First-principles data

compound, case, method, remark, NQCC C_Q for Ga-71 [MHz], electric field gradient asymmetry parameter
amorphous InGaZnO4 of low density (5.53 g/cm³), "Ga atom (bonded to 4 O at 1.80 to 1.90 Å), defect-free, quenched sample 4", DFT (r2SCAN), such values missed their lab check; a learned potential made the glass, -15.4, 0.60